Calculated properties

[PBEsol ΔSCF on r2SCAN geometries] InGaZnO4 (IGZO) [P2/m, No. 10], Al–vacancy defect pair (Al_Ga–V_In), Ga and Zn ordered in rows, charge -3, on the In site with 6 O at 2.15 to 2.21 Å, atom: O with 1 Al at 1.78 Å and 2 In at 2.12 Å, 1.8 Å from the defect (remark: such values missed their lab check): core-level O 1s binding-energy shift (relative to the same site in the perfect crystal) = -1.63 eV, core-level O 1s binding-energy shift (relative to the mean over O's sites in the perfect crystal) = -1.75 eV
[HSE06 ΔSCF on r2SCAN geometries] C (carbon) [Fd-3m, No. 227], Al–O defect pair (Al_C–O_C), charge -1, atom: O with 2 C at 1.40 Å and 1 Al at 1.67 Å, part of the defect (remark: such values missed their lab check): core-level O 1s binding-energy shift (relative to interstitial O at charge 0) = 0.47 eV
[r²SCAN] 1T-titanium diselenide (remark: without dispersion, so weakly bound layers or chains may lie too far apart; the lattice has imaginary phonons at 295 K in one or more functionals): lattice constant a = 3.560 Å, lattice constant c = 6.319 Å [experimental value: a = 3.535 Å (CdI2 type)]
[transition-state theory on RPBE with r2SCAN+rVV10's prefactor] a single Ru adatom on Cu(110) under 3% of biaxial tension (remark: not checked against measurements; the adatom is metastable, as it's lower once it enters or rearranges the surface): rate per path of hopping in the easiest direction (25 °C) = 1.6e+06 s⁻¹, rate per path of hopping in the easiest direction (100 °C) = 2.8e+07 s⁻¹, rate per path of hopping in the easiest direction (250 °C) = 7.4e+08 s⁻¹, rate per path of hopping in the easiest direction (400 °C) = 4.5e+09 s⁻¹
[optB88-vdW//rev-vdW-DF2] CH3NHCHCH2 adsorbate on Ni(111) (remark: the same calculation in rev-vdW-DF2 missed its lab check): adsorption energy (negative if bound) = -1.52 eV, formation energy (against CH4(g), NH3(g) and H2(g)) = 2.05 eV
[scalar-relativistic Hartree-Fock] isolated system of one neutral iron atom and one neutral rubidium atom, lowest electronic state found, head-on collision, by centre-of-mass energy (remark: not checked against measurements): distance of closest approach (at 3000 eV) = 0.400 Å
[r2SCAN+rVV10] atomic I adsorbed on α-cristobalite SiO2(101) with 4.9 single silanols per nm², coverage 0.61 per nm² (remark: this method missed its lab check): adsorption energy (negative if bound) = -0.37 eV, adsorption energy (against half a free I2 molecule) = 0.67 eV
[r2SCAN+rVV10] borosilicate glass with four B to 15 Si (modelled as Si30B8O72), reaction B-O + H2O → B-OH + H-O of one molecule with one B-O bond, at one 1.37 Å bond picked for a low transition state, with the attacked B bonded to 3 O, and the leaving O to 1 B and 1 Si at an angle of 124° to the bond, before the molecule comes (remark: the glass is a bond-switching model): Bader charge of the attacked B = 2.43 e, Bader charge of the leaving O = -1.62 e